{"formula": "amorphous indium gallium zinc oxide with an atomic ratio of In:Ga:Zn = 3:1:1", "case": "O atom (bonded to 3 In and 1 Ga at 2.00 to 2.34 Å), defect-free, melt-quenched sample 4", "xc": "LAK on r2SCAN geometries", "remark": "such values missed their lab check; a learned potential made the glass; the sign means little, as η is near 1", "oxygen-17 quadrupolar coupling C_Q [MHz]": -1.08}